Calculated properties

* SiCl on Si-terminated t-WSi2(112), supercell area of 1.24 nm²: RPBE//rev-vdW-DF2 (remark: not checked against measurements; the surface itself rearranges; may be far too high, as forms that rebuild the surface were set aside) ΔEf per adsorbate at θ = 4.8 nm⁻² (ref. SiH4(g), HCl(g), H2(g)) -0.78 eV
* adsorbed atomic silicon on Si-terminated NbSi2(10-12), supercell area of 1.53 nm²: RPBE//rev-vdW-DF2 (remark: not checked against measurements) integral formation energy per adsorbate at 0.7 nm⁻², SiH4(g)/H2(g) references -0.14 eV, integral formation energy per adsorbate at 7.8 nm⁻², SiH4(g)/H2(g) references -0.08 eV, integral formation energy per adsorbate at 9.8 nm⁻², SiH4(g)/H2(g) references -0.02 eV, integral formation energy per adsorbate at 11.7 nm⁻², SiH4(g)/H2(g) references 0.03 eV, integral formation energy per adsorbate at 13.7 nm⁻², SiH4(g)/H2(g) references 0.06 eV
* overlayer of nitrogen adatoms on the ZrSi2(021) slab terminated by Si (bulk axes c < a < b), supercell area of 0.92 nm²: r2SCAN+rVV10//rev-vdW-DF2 (remark: not checked against measurements; the surface itself rearranges; lies above a mixture of thinner and denser layers in rev-vdW-DF2) average formation energy per adsorbate at a coverage of 6.6 nm⁻², relative to gas-phase N2 -1.09 eV, average formation energy per adsorbate at a coverage of 8.7 nm⁻², relative to gas-phase N2 -1.07 eV, average formation energy per adsorbate at a coverage of 10.9 nm⁻², relative to gas-phase N2 -1.16 eV, average formation energy per adsorbate at a coverage of 16.4 nm⁻², relative to gas-phase N2 -1.18 eV
* CH adlayer on the Si-terminated IrSi(011) surface (axes b < a < c), supercell area of 1.57 nm²: optB88-vdW//rev-vdW-DF2 (remark: not checked against measurements) integral formation energy per adsorbate at 0.6 nm⁻², CH4(g)/H2(g) references 1.89 eV
* an adlayer of CHC on Si-terminated C54-TiSi2(111), 1.36 nm² cell: rev-vdW-DF2 (remark: not checked against measurements; the surface itself rearranges; a forced packing, past saturation) integral formation energy per adsorbate at 12.5 nm⁻², CH4(g)/H2(g) references 3.76 eV
* adsorbed SiH on the (111) surface of platinum, supercell area of 1.29 nm²: r2SCAN+rVV10//rev-vdW-DF2 (remark: the surface itself rearranges) integral formation energy per adsorbate at 7.0 nm⁻², SiH4(g)/H2(g) references -2.26 eV
* an adlayer of atomic N on Ir(211), 1.09 nm² cell: rev-vdW-DF2 (remark: the surface itself rearranges; at best metastable in rev-vdW-DF2) average formation energy per adsorbate at a coverage of 19.2 nm⁻², relative to gas-phase N2 0.92 eV
* an adlayer of SiH3 on Mo(110), 1.12 nm² cell: rev-vdW-DF2 integral formation energy per adsorbate at 0.9 nm⁻², SiH4(g)/H2(g) references -2.11 eV, integral formation energy per adsorbate at 1.8 nm⁻², SiH4(g)/H2(g) references -2.22 eV, integral formation energy per adsorbate at 2.7 nm⁻², SiH4(g)/H2(g) references -2.18 eV
* OH on RhAl(110) with mixed Al/Rh termination, supercell area of 1.01 nm²: r2SCAN+rVV10//rev-vdW-DF2 (remark: not checked against measurements) integral formation energy per adsorbate at 1.0 nm⁻², H2O(g)/H2(g) references -0.76 eV, integral formation energy per adsorbate at 4.0 nm⁻², H2O(g)/H2(g) references -0.86 eV
* CH3O* adlayer on Ni–Si-terminated NiSi(010) (cell axes b < a < c), supercell area of 1.16 nm²: rev-vdW-DF2 (remark: not checked against measurements) ΔEf per adsorbate at θ = 0.9 nm⁻² (ref. CH4(g), H2O(g), H2(g)) -0.18 eV, ΔEf per adsorbate at θ = 1.7 nm⁻² (ref. CH4(g), H2O(g), H2(g)) -0.18 eV, ΔEf per adsorbate at θ = 3.5 nm⁻² (ref. CH4(g), H2O(g), H2(g)) -0.18 eV, ΔEf per adsorbate at θ = 5.2 nm⁻² (ref. CH4(g), H2O(g), H2(g)) -0.18 eV, ΔEf per adsorbate at θ = 6.9 nm⁻² (ref. CH4(g), H2O(g), H2(g)) -0.13 eV
* atomic Br adlayer on the Sc/Si-terminated ScSi(010) surface (c < a < b), supercell area of 1.16 nm²: r2SCAN+rVV10//rev-vdW-DF2 (remark: not checked against measurements; the program warned about an electronic state) average formation energy per adsorbate at a coverage of 0.9 nm⁻², relative to gas-phase Br2 -3.36 eV, average formation energy per adsorbate at a coverage of 2.6 nm⁻², relative to gas-phase Br2 -3.29 eV, average formation energy per adsorbate at a coverage of 3.4 nm⁻², relative to gas-phase Br2 -3.28 eV, average formation energy per adsorbate at a coverage of 5.2 nm⁻², relative to gas-phase Br2 -3.10 eV, average formation energy per adsorbate at a coverage of 6.0 nm⁻², relative to gas-phase Br2 -3.01 eV, average formation energy per adsorbate at a coverage of 6.9 nm⁻², relative to gas-phase Br2 -2.95 eV
* an adlayer of HCOO on Cu(111), 0.9 nm² cell: RPBE//rev-vdW-DF2 ΔEf per adsorbate at θ = 1.1 nm⁻² (ref. H2O(g), CH4(g), H2(g)) 2.17 eV, ΔEf per adsorbate at θ = 2.2 nm⁻² (ref. H2O(g), CH4(g), H2(g)) 2.19 eV, ΔEf per adsorbate at θ = 3.3 nm⁻² (ref. H2O(g), CH4(g), H2(g)) 2.22 eV, ΔEf per adsorbate at θ = 4.4 nm⁻² (ref. H2O(g), CH4(g), H2(g)) 2.19 eV, ΔEf per adsorbate at θ = 5.5 nm⁻² (ref. H2O(g), CH4(g), H2(g)) 2.31 eV, ΔEf per adsorbate at θ = 6.7 nm⁻² (ref. H2O(g), CH4(g), H2(g)) 2.40 eV